According to DFT-PBEsol, the tetragonal FeIr2Rh(100) surface (I-4m2) (5.6 Å film) has a workfunction of 5.20 eV.
According to HISS+SOC, Sc5Pd4Si6 (C2/m) has a near-Fermi-level density of states (DOS, window half-width ≈ 0.4 eV) of 0.200 states/eV per atom.